{"formula": "pyrochlore lanthanum stannate", "case": "-1.5% biaxial strain in the (001) plane", "xc": "PET-MAD-S 1.6+D3(BJ) (machine-learned potential)", "energy relative to the unstrained cell [meV/atom]": 5.500, "mean in-plane stress, positive in tension [GPa]": -4.304}
{"formula": "PdAgCo2", "sg": "P2/m, #10", "case": "+1% uniaxial strain along [001]", "xc": "PET-OMat-S (machine-learned potential)", "energy relative to the unstrained cell [meV/atom]": 0.663, "uniaxial stress, positive in tension [GPa]": 1.539}
{"formula": "PtRu5NbTa", "sg": "Pmm2, #25", "case": "-1% biaxial strain in the (001) plane", "xc": "MACE-MPA-0 (machine-learned potential)", "energy relative to the unstrained cell [meV/atom]": 3.850, "mean in-plane stress, positive in tension [GPa]": -4.134}
{"formula": "ZnCdSSe", "sg": "Pmc21, #26", "case": "+2.4% uniaxial strain along [010]", "xc": "MACE-MPA-0 (machine-learned potential)", "energy relative to the unstrained cell [meV/atom]": 2.441, "uniaxial stress, positive in tension [GPa]": 1.325}
{"formula": "InGaO3", "sg": "R-3", "case": "+2.25% shear strain between [1-100] and [11-20]", "xc": "DFT-PBE", "energy relative to the unstrained cell [meV/atom]": 1.399, "shear stress [GPa]": 1.702}
{"formula": "Ag3Pd", "sg": "I4/mmm, #139", "case": "+1.5% uniaxial strain along [001]", "xc": "PET-OMat-S (machine-learned potential)", "energy relative to the unstrained cell [meV/atom]": 0.487, "uniaxial stress, positive in tension [GPa]": 0.649}
{"formula": "WSTe", "sg": "R3m, #160", "case": "+0.75% shear strain between [0001] and [1-100]", "xc": "PET-OMAD-S+D3(BJ) (machine-learned potential)", "energy relative to the unstrained cell [meV/atom]": 0.192, "shear stress [GPa]": 0.412}
{"formula": "SiGe15", "sg": "P3m1, #156", "case": "-1% biaxial strain in the (0001) plane", "xc": "SevenNet-l3i5 (machine-learned potential)", "energy relative to the unstrained cell [meV/atom]": 1.703, "mean in-plane stress, positive in tension [GPa]": -1.179}
{"formula": "GeSb2Te4 (GST124)", "case": "2D form, +2% biaxial strain in its plane", "xc": "DFT-PBE", "energy relative to the unstrained cell [meV/atom]": 5.329, "mean in-plane stress, positive in tension [N/m]": 1.992}
{"formula": "Mg2AsCl", "sg": "R3m, #160", "case": "+3% biaxial strain in the (0001) plane", "xc": "LAK", "energy relative to the unstrained cell [meV/atom]": 13.28, "mean in-plane stress, positive in tension [GPa]": 2.560}
{"formula": "sphalerite-type cadmium telluride", "case": "+1.5% shear strain between [110] and [001]", "xc": "DFT-PBEsol", "energy relative to the unstrained cell [meV/atom]": 0.459, "shear stress [GPa]": 0.296}
{"formula": "Ge2Sc2Te5", "sg": "P-3m1", "case": "+1.5% uniaxial strain along [0001], other dimensions held", "xc": "rev-vdW-DF2", "energy relative to the unstrained cell [meV/atom]": 0.878, "uniaxial stress, positive in tension [GPa]": 0.688}
{"formula": "CdZnSe2", "sg": "R3m", "case": "-1% biaxial strain in the (0001) plane", "xc": "PBE+D3(BJ)", "energy relative to the unstrained cell [meV/atom]": 1.647, "mean in-plane stress, positive in tension [GPa]": -0.971}
{"formula": "otavite (CdCO3)", "sg": "R-3c", "case": "-1.2% biaxial strain in the (10-10) plane", "xc": "DFT-PBE", "energy relative to the unstrained cell [meV/atom]": 1.561, "mean in-plane stress, positive in tension [GPa]": -1.499}
{"formula": "HgSrPBr", "sg": "Pmm2, #25", "case": "+1% uniaxial strain along [010]", "xc": "MACE-MPA-0+D3(BJ) (machine-learned potential)", "energy relative to the unstrained cell [meV/atom]": 0.799, "uniaxial stress, positive in tension [GPa]": 0.828}
{"formula": "AlBNAs", "sg": "R3m", "case": "-0.75% biaxial strain in the (0001) plane", "xc": "DFT-PBEsol", "energy relative to the unstrained cell [meV/atom]": 1.809, "mean in-plane stress, positive in tension [GPa]": -3.063}